First-principles data

compound & space group & system & theory & remark & formation energy relative to that of off-center Cl on Ru's site [eV] \\
\hline
tetragonal intermetallic Ru2Al3 & I4/mmm & Cl on Al's site near Al on Ru's site & RPBE & not checked against measurements & 0.08 \\